Computed values

PBEsol run on TaZrK2S6 (Fm-3m) finished: lowest zone-centre optic mode frequency (negative when imaginary) = -57.49 cm-1
SevenNet-l3i5 (machine-learned potential) run on Ni2Pt3Co2 (R3m) finished: lowest zone-centre optic mode frequency (negative when imaginary) = 20.21 cm-1
PBEsol run on Au5Al3 (Cmmm) finished: lowest zone-centre optic mode frequency (negative when imaginary) = -38.94 cm-1
rVV10 run on C6H10N2O4 (Ibam), under 3 GPa finished: lowest zone-centre optic mode frequency (negative when imaginary) = 85.77 cm-1
EAM (force field) run on Co2NiPd3 (P3m1) finished: lowest zone-centre optic mode frequency (negative when imaginary) = 48.49 cm-1
PET-OMAD-S (machine-learned potential) run on GaIrTiMg (F-43m) finished: lowest zone-centre optic mode frequency (negative when imaginary) = 147.1 cm-1
SevenNet-l3i5 (machine-learned potential) run on Ti3Pt3Ge2Si (Imm2) finished: lowest zone-centre optic mode frequency (negative when imaginary) = 76.18 cm-1
rVV10 run on CS2 (Cmce) finished: lowest zone-centre optic mode frequency (negative when imaginary) = 42.14 cm-1
rVV10 run on C12H36Cl12O6S6Tc3 (P-1), under 3 GPa finished: lowest zone-centre optic mode frequency (negative when imaginary) = 40.94 cm-1
rev-vdW-DF2 run on GaGeS3 (P-31m) finished: lowest zone-centre optic mode frequency (negative when imaginary) = 74.29 cm-1
r²SCAN run on vacancy-ordered double perovskite Cs2TeBr6 (Fm-3m) finished: lowest zone-centre optic mode frequency (negative when imaginary) = 29.04 cm-1, ⟨ε_∞⟩ = 3.704, mean long-wavelength refractive index = 1.925, extraordinary minus ordinary refractive index = 0.000
PBEsol run on Co2VHfB6 (C2/m) finished: lowest zone-centre optic mode frequency (negative when imaginary) = 151.6 cm-1
PBEsol run on GaFeCr2N (P4/mmm) finished: lowest zone-centre optic mode frequency (negative when imaginary) = 99.16 cm-1
r²SCAN run on hexagonal La2O2S finished: lowest zone-centre optic mode frequency (negative when imaginary) = 103.2 cm-1
HSE06 run on Ir2MoTiY (I-4m2) finished: lowest zone-centre optic mode frequency (negative when imaginary) = 116.6 cm-1
PET-OMat-S (machine-learned potential) run on AlAg2Ti (P4/mmm), at the lattice parameters of TiCu2Al finished: lowest zone-centre optic mode frequency (negative when imaginary) = 136.5 cm-1